Simulation summary

Compound, Symmetry, System, Functional, Remark, Result
reaction Nb₂I₁₀(cr) = Nb₂I₁₀(g), -, "crystalline molecular solid, P-1 symmetry, primitive-cell Z = 1", rev-vdW-DF2, this method missed its lab check on differences between like compounds; this functional's sublimation energies depend on the pseudopotentials, "energy of sublimation in the static-lattice approximation 224.0 kJ/mol; subl. enthalpy (298 K) 219.1 kJ/mol; energy cost of breaking up the lattice into free molecules without geometry relaxation 226.4 kJ/mol; ΔE_relax (isolated molecule, crystal geometry → optimized geometry) -2.4 kJ/mol"
monoclinic ordered Hf₀.₅Zr₀.₅O₂, No. 7, "fluorine substituting for oxygen complexed with the hydrogen interstitial, polar orthorhombic phase, alternating Hf and Zr (001) planes, 0 charge state, 3-fold coordinated O site, C1 symmetry", PBEsol at r2SCAN's lattice, -, length of the H–Hf bond at the defect center in a supercell of 96 lattice sites with single-k-point sampling 1.976 Å; length of the F–H bond at the defect center in a supercell of 96 lattice sites with single-k-point sampling 2.041 Å
amorphous In-Ga-Zn oxide (In:Ga:Zn = 1:1:4), -, "O atom (bonded to 1 In and 3 Zn; 2.93 Å from the defect) at an O vacancy (charge 0; the missing O was bonded to 2 In and 2 Zn; nearest metals In at 1.8 Å, In at 2.2 Å, Zn at 2.4 Å, Zn at 3.0 Å and Zn at 3.4 Å)", r2SCAN, not checked against measurements; a learned potential made the glass; it may ionize in a larger cell; with the core hole its sign may differ, "ΔE_B(O 1s, initial state) with respect to the pristine-film O average 0.14 eV; initial-state contribution to the O 1s binding energy shift, referenced to the same atom with no defect present 0.17 eV"
OH-terminated amorphous SiO₂ (4.1 OH nm⁻²), -, "band of the rock of CH3 bonded to N (mixed with the antisymmetric deformation of CH3 bonded to N; the highest in wavenumber of 4 such; one mode per cell) at the reacting site after the step O-H* + O-Hf(C5H5)(NMe2)2* → (O)2Hf(C5H5)(NMe2)* + HNMe2 (earlier: HfCp(NMe2)3 binds at O-H and loses NMe2 as HNMe2), in-plane cell area of 1.5 nm²", PBEsol, "not checked against measurements; one small patch, and a learned potential made the glass; the product may have lower forms", out-of-plane IR intensity per cell 1.5 km/mol
cubic Y₂O₃, No. 206, "silver substituting for yttrium, 8a site, CN = 6 (O), d_avg = 2.28 Å", r2SCAN, -, "net atomic charge of Ag from Bader analysis, defect charge state +2 1.49 e; net atomic charge of Ag from Bader analysis, defect charge state +1 1.32 e; net atomic charge of Ag from Bader analysis, defect charge state -1 0.93 e; net atomic charge of Ag from Bader analysis, defect charge state -2 0.59 e"
hydroxylated monoclinic ZrO₂ (-111) surface with a bridging OH density of 4.5 nm⁻², -, "reaction [C5H7O2]* + Ru(EtCp)2 → EtCp* + [C5H7O2]Ru(EtCp)* (Ru(EtCp)2 = bis(ethylcyclopentadienyl)ruthenium) at a full inhibitor layer of acetylacetone (enol) (bound by Hacac + OH* → C5H7O2* + H2O; 3.0 per nm²), in-plane cell area 1.33 nm², pressure of the gas 10 Pa", transition-state theory on r2SCAN+rVV10, "not checked against measurements; from a constrained structure, not a true saddle; with estimated vibrations", log10(ν / s⁻¹) of the reaction out of the adsorbed state at 250 °C 12.5; log10(k/s⁻¹) from the adsorbed state at 250 °C -44.9
bare Cu(111), -, "bis(ethylcyclopentadienyl)ruthenium adsorbed on a full inhibitor layer of methanesulfonic acid (bound by MeSO3H → CH3SO3* + ½ H2; 5.4 per nm²), less one molecule per cell,, 1.48 nm² cell, gas at 10 Pa", transition-state theory on optB88-vdW//r2SCAN+rVV10, not checked against measurements; the reference layer relaxed to a lower form; with estimated vibrations, "log10(θ) at adsorption-desorption equilibrium for the intact molecule, 250 °C, reactions ignored -5.5"
the gas-phase dissociative electron attachment e⁻ + ZnH(SiH3) → Zn(SiH3)⁻ + H, -, -, PBE0-D3(BJ)//ωB97X-D3(BJ), not checked against measurements, thermochemical onset at 0 K 1.82 eV
gas-phase dissociative ionization e⁻ + SiCl2(PMe3) → SiCl(PMe3) + Cl⁺ + 2 e⁻, -, -, B2GP-PLYP-D3(BJ)//ωB97X-D3(BJ), not checked against measurements, thermochemical onset at 0 K 17.08 eV
bare Ru(0001) slab, -, "reaction PhNMe2 → C8H10N* + H* (by C-H scission; PhNMe2 = N,N-dimethylaniline), A = 1.01 nm² per cell", rev-vdW-DF2//r2SCAN+rVV10, not checked against measurements, "reaction energy with the products still adsorbed, referenced to the separated reactants -3.30 eV"
surface obtained by adsorbing 7.7 HBr per nm² on bare a-InGaZnO₄, -, surface area of 1.16 nm² per cell, rev-vdW-DF2//r2SCAN+rVV10, "a rebuilt layer, which a real surface needn't reach; one patch of a glass that a learned potential made", "E_vac(modified) − E_vac(unmodified), each relative to the potential deep in the slab 0.76 eV"
amorphous In-Ga-Zn-O (In:Ga:Zn = 2:1:2), -, "O atom (bonded to 3 In; 2.83 Å from the defect) at interstitial H (charge -1; as a hydroxyl; nearest metals In at 2.6 Å, Zn at 2.7 Å, In at 2.7 Å, In at 2.7 Å and In at 2.8 Å)", r2SCAN, "not checked against measurements; a learned potential made the glass; it may ionize in a larger cell; metals trap two of the electrons, and in HSE06 such forms are almost never as stable as charge +1; includes a lasting rearrangement of the glass; without the cell's charged background, about 0.2 eV higher per unit of positive charge; with the core hole its sign may differ", "ΔE_B(O 1s, initial state) with respect to the pristine-film O average 0.03 eV; initial-state contribution to the O 1s binding energy shift, referenced to the same atom with no defect present -0.17 eV"
wurtzite Al₀.₆₇Sc₀.₃₃N(0001) thin-film capacitor with its top and bottom Al(111) electrodes shorted together, -, "8 cation planes thick, ordered alloy with zigzag chains of the rarer cation, fcc Al strained to fit the film, abrupt single-domain model, with 1 N removed and 1 O added for each outermost cation at its top interface, polarized toward the top interface", LDA on r2SCAN+rVV10 geometries, "the same calculation in HSE06 missed its lab check; an electrode reconstructed; carriers spilled into the film in r2SCAN+rVV10, so barriers and fields reflect a pinned band edge, not the interface", electron Schottky barrier height with polarization pointing away from the interface 0.48 eV; Φ_n (P pointing toward the interface) -0.47 eV; φ_Bp at the interface where P points from the electrode into the film 1.99 eV; p-type SBH (polarization into the interface) 2.94 eV
substitutional Sb at the Mo site 4.1 Å below the Si-terminated Mo₃Si(110) surface, -, -, rev-vdW-DF2, -, vertical offset of Sb above the highest atoms of the clean substrate -4.04 Å; off-center displacement of Sb 0.07 Å; distance between Sb and the closest Mo atom 2.51 Å; distance between Sb and the closest Si atom 2.82 Å; Sb Bader charge -0.03 e; maximum displacement of the host atoms 0.13 Å
amorphous In-Ga oxide (In:Ga = 3:1), -, "O atom (bonded to 3 In and 1 Ga; 2.71 Å from the defect) at an O vacancy holding two H (charge +2; as one H on metal and a hydroxyl; the missing O was bonded to 1 In and 2 Ga; nearest metals Ga at 1.7 Å, Ga at 2.2 Å, In at 2.4 Å, In at 3.2 Å and Ga at 3.4 Å)", r2SCAN, "not checked against measurements; a learned potential made the glass; includes a lasting rearrangement of the glass; without the cell's charged background, about 0.2 eV higher per unit of positive charge; with the core hole its sign may differ", "ΔE_B(O 1s, initial state) with respect to the pristine-film O average 0.77 eV; initial-state contribution to the O 1s binding energy shift, referenced to the same atom with no defect present 0.04 eV"
(-111)-oriented monoclinic HfO₂ after surface hydroxylation (2.3 × 10¹⁴ terminal and 2.3 × 10¹⁴ bridging OH groups/cm²), -, "F atom (in F5W; bonded to W, and to Hf of the surface; F-W 2.11 Å, F-surface Hf 2.09 Å) of the adsorbed product of the step O-H* + WF6 → O-WF5* + HF, surface concentration Γ = 0.76 nm⁻²", r2SCAN on r2SCAN+rVV10 geometries, the product may have lower forms, "atoms-in-molecules (AIM) charge on F in the ground state -0.72 e; Bader atomic charge q(F) in the core-hole final state, hole charge counted -0.02 e; ΔN_Bader of the adsorbate (core-hole state minus ground state, overestimates charge transfer) 0.23"